First-principles data

BEEF-vdW predicts that the Ta_W defect in alpha-WP2 (1 in 12) (remark: doubtful: it includes the strain energy of another functional's geometry) has a substitutional energy of -0.78 eV.